formula & case & functional & remark & result \\
\hline
a-InZnO (In:Zn = 1:3) & In atom (bonded to 5 O at 2.09 to 2.23 Å), defect-free, quenched sample 2 & r2SCAN with semicore states & such values missed their lab check, which had only other elements; a learned potential made the glass & ¹¹⁵In nuclear quadrupole coupling constant (C_Q) 296 MHz \\
amorphous form of InGaZnO$_{4}$ & In atom (neighbours O at 2.05, 2.07, 2.21 and 2.25 Å; H at 1.84 Å; nearest metal In at 3.08 Å; 1.84 Å from the defect) at an O vacancy holding one H (charge +1; as H on metal; the missing O was bonded to 2 In and 1 Zn; nearest metals In at 2.0 Å, In at 2.2 Å, Zn at 2.6 Å, Ga at 3.4 Å and Ga at 3.6 Å) & HSE06 on r2SCAN geometries & such values missed their lab check, which had only other elements; a learned potential made the glass; includes a lasting rearrangement of the glass & ¹¹⁵In nuclear quadrupole coupling constant (C_Q) -240 MHz; quadrupole asymmetry parameter η 0.74 \\
amorphous form of In$_{2}$O$_{3}$ & In atom (bonded to 5 O at 2.08 to 2.27 Å) (the higher in coupling of 2 such), defect-free, quenched sample 2 & r2SCAN with semicore states & such values missed their lab check, which had only other elements; a learned potential made the glass & ¹¹⁵In nuclear quadrupole coupling constant (C_Q) 183 MHz \\
amorphous InGaZnO_x (In/Ga/Zn molar ratio 4/1/1) & In atom (bonded to 5 O at 2.05 to 2.23 Å), defect-free, quenched sample 3 & LAK on r2SCAN geometries & such values missed their lab check, which had only other elements; a learned potential made the glass; the sign means little, as η is near 1 & ¹¹⁵In nuclear quadrupole coupling constant (C_Q) 205 MHz \\
amorphous InGaZnO_x (In/Ga/Zn molar ratio 4/2/3) & In atom (bonded to 5 O; 2.75 Å from the defect) at interstitial H (charge -1; as a hydroxyl; nearest metals Zn at 2.5 Å, In at 2.7 Å, In at 2.7 Å, In at 2.9 Å and Ga at 3.1 Å) & DFT-r2SCAN & such values missed their lab check, which had only other elements; a learned potential made the glass; it may ionize in a larger cell; metals trap two of the electrons, and in HSE06 such forms are almost never as stable as charge +1 & ¹¹⁵In nuclear quadrupole coupling constant (C_Q) 217 MHz; quadrupole asymmetry parameter η 0.33 \\
amorphous InGaZnO_x (In/Ga/Zn molar ratio 1/3/2) & In atom (with a share of the trapped electrons; neighbours O at 2.23, 2.36 and 2.37 Å; nearest metal Ga at 3.01 Å; 3.85 Å from the defect) at interstitial H (charge -1; as a hydroxyl; nearest metals Ga at 2.4 Å, Ga at 2.5 Å, Ga at 2.5 Å, Ga at 2.7 Å and In at 3.3 Å) & HSE06 on r2SCAN geometries & such values missed their lab check, which had only other elements; a learned potential made the glass; it may ionize in a larger cell; metals trap two of the electrons, and in HSE06 such forms are almost never as stable as charge +1 & ¹¹⁵In nuclear quadrupole coupling constant (C_Q) 251 MHz; quadrupole asymmetry parameter η 0.76 \\
a-InZnO (In:Zn = 1:1) & In atom (bonded to 5 O; 2.07 Å from the defect) at an O vacancy (charge +2; the missing O was bonded to 1 In and 3 Zn; nearest metals Zn at 1.9 Å, In at 2.1 Å, Zn at 2.2 Å, Zn at 3.1 Å and Zn at 3.2 Å) & LAK on r2SCAN geometries & such values missed their lab check, which had only other elements; a learned potential made the glass & ¹¹⁵In nuclear quadrupole coupling constant (C_Q) -317 MHz \\
amorphous InGaZnO_x (In/Ga/Zn molar ratio 2/1/1) & In atom (bonded to 6 O at 2.14 to 2.28 Å), defect-free, quenched sample 5 & HSE06 on r2SCAN geometries & such values missed their lab check, which had only other elements; a learned potential made the glass & ¹¹⁵In nuclear quadrupole coupling constant (C_Q) 150 MHz \\
amorphous InGaZnO_x (In/Ga/Zn molar ratio 2/2/1) & In atom (bonded to 6 O; 3.11 Å from the defect) at interstitial H (charge -1; as H on metal; nearest metals Ga at 1.5 Å, Ga at 2.5 Å, In at 2.6 Å, In at 3.0 Å and In at 3.1 Å) & DFT-r2SCAN & such values missed their lab check, which had only other elements; a learned potential made the glass; usually not the lowest form at this charge; includes a lasting rearrangement of the glass & ¹¹⁵In nuclear quadrupole coupling constant (C_Q) -208 MHz; quadrupole asymmetry parameter η 0.42 \\
a-InGaO (In:Ga = 3:1) & In atom (bonded to 5 O; 3.93 Å from the defect) at an O vacancy holding one H (charge -1; as H on metal; the missing O was bonded to 3 In and 1 Ga; nearest metals Ga at 1.3 Å, In at 1.7 Å, In at 2.6 Å, In at 2.6 Å and In at 3.7 Å) & HSE06 on r2SCAN geometries & such values missed their lab check, which had only other elements; a learned potential made the glass; metals trap two of the electrons, and in HSE06 such forms are almost never as stable as charge +1 & ¹¹⁵In nuclear quadrupole coupling constant (C_Q) -160 MHz \\
amorphous InGaZnO_x (In/Ga/Zn molar ratio 5/1/3) & In atom (bonded to 6 O at 2.15 to 2.26 Å), defect-free, quenched sample 1 & r2SCAN with semicore states & such values missed their lab check, which had only other elements; a learned potential made the glass & ¹¹⁵In nuclear quadrupole coupling constant (C_Q) -123 MHz \\
amorphous InGaZnO_x (In/Ga/Zn molar ratio 3/1/2) & In atom (bonded to 5 O at 2.08 to 2.23 Å) (the higher in coupling of 2 such), defect-free, quenched sample 1 & r2SCAN with semicore states & such values missed their lab check, which had only other elements; a learned potential made the glass & ¹¹⁵In nuclear quadrupole coupling constant (C_Q) 286 MHz \\
a-InGaO (In:Ga = 1:1) & In atom (bonded to 6 O at 2.11 to 2.44 Å), defect-free, quenched sample 4 & HSE06 on r2SCAN geometries & such values missed their lab check, which had only other elements; a learned potential made the glass & ¹¹⁵In nuclear quadrupole coupling constant (C_Q) 222 MHz \\
amorphous InGaZnO_x (In/Ga/Zn molar ratio 10/1/1) & In atom (bonded to 6 O; 3.73 Å from the defect) at an O vacancy holding one H (charge +1; as H on metal; the missing O was bonded to 4 In; nearest metals In at 2.2 Å, In at 2.2 Å, In at 2.3 Å, In at 2.3 Å and In at 3.4 Å) & LAK on r2SCAN geometries & such values missed their lab check, which had only other elements; a learned potential made the glass & ¹¹⁵In nuclear quadrupole coupling constant (C_Q) -218 MHz \\
a-InZnO (In:Zn = 2:1) & In atom (bonded to 5 O; 3.90 Å from the defect) at an O vacancy holding one H (charge +1; as H on metal; the missing O was bonded to 4 In; nearest metals In at 2.1 Å, In at 2.2 Å, In at 2.6 Å, In at 3.0 Å and In at 3.5 Å) & HSE06 on r2SCAN geometries & such values missed their lab check, which had only other elements; a learned potential made the glass & ¹¹⁵In nuclear quadrupole coupling constant (C_Q) -120 MHz \\
amorphous InGaZnO_x (In/Ga/Zn molar ratio 1/2/1) & In atom (bonded to 5 O; 3.83 Å from the defect) at an O vacancy holding one H (charge +1; as H on metal; the missing O was bonded to 1 In and 2 Ga; nearest metals Ga at 1.8 Å, In at 1.9 Å, Ga at 2.2 Å, Ga at 3.6 Å and Ga at 3.7 Å) & HSE06 on r2SCAN geometries & such values missed their lab check, which had only other elements; a learned potential made the glass; includes a lasting rearrangement of the glass & ¹¹⁵In nuclear quadrupole coupling constant (C_Q) -188 MHz \\
a-InGaO (In:Ga = 2:1) & In atom (bonded to 6 O; 3.95 Å from the defect) at an O vacancy holding one H (charge -1; as H on metal; the missing O was bonded to 2 In and 1 Ga; nearest metals In at 1.4 Å, In at 1.9 Å, Ga at 2.2 Å, In at 3.4 Å and In at 3.4 Å) & HSE06 on r2SCAN geometries & such values missed their lab check, which had only other elements; a learned potential made the glass; metals trap two of the electrons, and in HSE06 such forms are almost never as stable as charge +1; the sign means little, as η is near 1 & ¹¹⁵In nuclear quadrupole coupling constant (C_Q) 194 MHz \\
amorphous In-Ga-Zn oxide (In:Ga:Zn = 2:1:2) & In atom (bonded to 5 O; 3.79 Å from the defect) at interstitial H (charge -1; as a hydroxyl; nearest metals In at 2.6 Å, In at 2.6 Å, Zn at 2.7 Å, Zn at 2.8 Å and Zn at 3.0 Å) & HSE06 on r2SCAN geometries & such values missed their lab check, which had only other elements; a learned potential made the glass; it may ionize in a larger cell; metals trap two of the electrons, and in HSE06 such forms are almost never as stable as charge +1; includes a lasting rearrangement of the glass; the sign means little, as η is near 1 & ¹¹⁵In nuclear quadrupole coupling constant (C_Q) -219 MHz \\
amorphous In-Ga-Zn oxide (In:Ga:Zn = 3:2:1) & In atom (bonded to 5 O; 2.93 Å from the defect) at interstitial H (charge -1; as a hydroxyl; nearest metals In at 2.6 Å, In at 2.7 Å, In at 2.9 Å, In at 2.9 Å and Ga at 3.2 Å) & LAK on r2SCAN geometries & such values missed their lab check, which had only other elements; a learned potential made the glass; it may ionize in a larger cell; metals trap two of the electrons, and in HSE06 such forms are almost never as stable as charge +1; the sign means little, as η is near 1 & ¹¹⁵In nuclear quadrupole coupling constant (C_Q) -190 MHz \\
amorphous In-Ga-Zn oxide (In:Ga:Zn = 5:1:6) & In atom (bonded to 5 O; 3.57 Å from the defect) at an O vacancy (charge +2; the missing O was bonded to 1 In and 3 Zn; nearest metals Zn at 2.0 Å, In at 2.3 Å, Zn at 2.4 Å, Zn at 2.5 Å and In at 3.6 Å) & HSE06 on r2SCAN geometries & such values missed their lab check, which had only other elements; a learned potential made the glass & ¹¹⁵In nuclear quadrupole coupling constant (C_Q) -81 MHz \\